First-principles data

cubic PaIr3 (Pm-3m, no. 221) (ε_biax = +2.4% in the (001) plane) was studied in PBEsol (remark: without LO-TO splitting), where its top optical phonon equals 166 cm-1.
beta-Sn3N4 (P63/m, no. 176) was studied in PBEsol (remark: without LO-TO splitting), where its top optical phonon equals 761 cm-1.
monoclinic TeMoN3F3 (Cm, no. 8) was studied in PET-OMat-S (machine-learned potential) (remark: without LO-TO splitting), where its top optical phonon equals 1586 cm-1.
CsCl-type RuAl (-1% [111] uniaxial strain) was studied in PET-OMAD-S (machine-learned potential) (remark: without LO-TO splitting), where its top optical phonon equals 332 cm-1.
Within vdW-DF, rhombohedral MgCdSSe (R3m, no. 160) (+2.4% [0001] uniaxial strain) (remark: without LO-TO splitting) is found to have a top optical phonon of 315 cm-1.
monoclinic Ge2Bi2Te5 (Cm, no. 8) was studied in PET-OMat-S (machine-learned potential) (remark: without LO-TO splitting), where its top optical phonon equals 167 cm-1.
Within PET-OMat-S (machine-learned potential), monoclinic W3Hf2Si10 (C2/m, no. 12) (remark: without LO-TO splitting) is found to have a top optical phonon of 377 cm-1.
tetragonal Sr2BiNbO6 (I4/m, no. 87) was studied in MACE-MPA-0 (machine-learned potential) (remark: without LO-TO splitting), where its top optical phonon equals 713 cm-1.